First-principles data

Crystal  Symmetry  System  Theory  Remark  Result
Au$_{5}$Ni$_{4}$  C2/m, no. 12  using the Pt$_{5}$Ni$_{4}$ cell parameters  PBEsol  doubtful  spin polarization near the Fermi level -37.69 %
SmAgPb  P63mc  -  r2SCAN  -  spin polarization near the Fermi level 73.26 %; maximum local spin moment 5.322 Bohr magnetons
Ag$_{2}$Cu$_{2}$O$_{3}$  I4$_{1}$/amd, no. 141  external pressure of 9 GPa  WC  -  spin polarization near the Fermi level 3.16 %
CaVMnP2  I-4m2  -  PBEsol  doubtful  spin polarization near the Fermi level -12.82 %
SrEu$_{4}$Ag$_{5}$  P4/mmm, no. 123  using the SrCa$_{4}$Ag$_{5}$ cell parameters  r2SCAN  -  spin polarization near the Fermi level 36.01 %; Hill shear modulus 19.24 GPa; Young's modulus (Voigt–Reuss–Hill average) 51.09 GPa; second-order elastic constant C$_{11}$ 65.51 GPa; second-order elastic constant C$_{12}$ 42.71 GPa; second-order elastic constant C$_{13}$ 40.49 GPa
MnCu$_{4}$Hg$_{5}$  P4/mmm, no. 123  -  MS-PBEl  doubtful  spin polarization near the Fermi level -10.77 %
WTi$_{3}$O$_{8}$  Immm, no. 71  (001) in-plane biaxial strain of +1.2%  PBEsol  -  spin polarization near the Fermi level 16.63 %; maximum local spin moment 0.382 Bohr magnetons
Fe$_{3}$Au$_{8}$  C2/m, no. 12  FM ordering  r2SCAN  -  spin polarization near the Fermi level -50.43 %; maximum local spin moment 3.422 Bohr magnetons
Hf2TiVO8  Imm2  -  PBEsol  -  spin polarization near the Fermi level 95.65 %; maximum local spin moment 0.916 Bohr magnetons
KFeTa$_{2}$O$_{6}$  Fm-3m, no. 225  -  PBEsol  not the ground state  spin polarization near the Fermi level -80.92 %; Hill shear modulus 96.66 GPa; Young's modulus (Voigt–Reuss–Hill average) 251.8 GPa; second-order elastic constant C$_{11}$ 462.5 GPa; second-order elastic constant C$_{12}$ 87.58 GPa; second-order elastic constant C$_{44}$ 59.96 GPa
LaCo$_{2}$Ga  P6$_{3}$/mmc, no. 194  using the LaPd$_{2}$Ga cell parameters  PBEsol  -  spin polarization near the Fermi level -19.93 %; maximum local spin moment 0.651 Bohr magnetons
MnCu4Al5  P4/mmm  -  MS-PBEl  doubtful  spin polarization near the Fermi level -28.59 %
MnCo$_{2}$Ni$_{9}$  P4/mmm, no. 123  external pressure of 4 GPa  AM05  -  spin polarization near the Fermi level -56.11 %; maximum local spin moment 3.191 Bohr magnetons
TiNb$_{2}$Mn$_{3}$  P4/mmm, no. 123  -  vdW-DF  -  spin polarization near the Fermi level -8.90 %; maximum local spin moment 0.089 Bohr magnetons
TaRuPt$_{4}$  F-43m, no. 216  -  r2SCAN  -  spin polarization near the Fermi level -29.64 %; Hill shear modulus 111.2 GPa; Young's modulus (Voigt–Reuss–Hill average) 291.4 GPa; second-order elastic constant C$_{11}$ 377.5 GPa; second-order elastic constant C$_{12}$ 193.5 GPa; second-order elastic constant C$_{44}$ 126.3 GPa
FeBiO  R-3m, no. 166  -  AM05  doubtful  spin polarization near the Fermi level -43.38 %
VPt$_{3}$Se$_{6}$Te$_{2}$  P3m1, no. 156  under uniaxial strain of +2% in the [11-20] direction, other dimensions fixed  LDA  -  spin polarization near the Fermi level 48.33 %; maximum local spin moment 1.550 Bohr magnetons
CeOF  P63/mmc  -  PBEsol  -  spin polarization near the Fermi level 99.88 %; maximum local spin moment 0.903 Bohr magnetons
AuCu3-type USn$_{3}$  -  -  rVV10  not the ground state; doubtful  spin polarization near the Fermi level 48.38 %; maximum local spin moment 2.051 Bohr magnetons
CrPt6Cu  Fm-3m  -  PBEsol  -  spin polarization near the Fermi level 20.14 %; Hill shear modulus 109.9 GPa; Young's modulus (Voigt–Reuss–Hill average) 289.2 GPa; second-order elastic constant C$_{11}$ 368.4 GPa; second-order elastic constant C$_{12}$ 208.3 GPa; second-order elastic constant C$_{44}$ 135.9 GPa
CsReCl$_{6}$  R-3m, no. 166  -  r2SCAN  -  spin polarization near the Fermi level 100 %; maximum local spin moment 1.661 Bohr magnetons
CrMoPt$_{6}$  P-6m2, no. 187  -  PBEsol  -  spin polarization near the Fermi level 28.44 %; Hill shear modulus 92.71 GPa; Young's modulus (Voigt–Reuss–Hill average) 250.1 GPa; second-order elastic constant C$_{11}$ 436.7 GPa; second-order elastic constant C$_{12}$ 196.6 GPa; second-order elastic constant C$_{13}$ 199.8 GPa
Ca2RhZnO6  C2/m  at 10 GPa  PBEsol  -  spin polarization near the Fermi level -9.73 %
Ba$_{2}$CoB$_{2}$O$_{6}$  R-3m, no. 166  +3.6% (0001) biaxial strain, out-of-plane dimension fixed  mBEEF  -  spin polarization near the Fermi level -100 %; maximum local spin moment 2.668 Bohr magnetons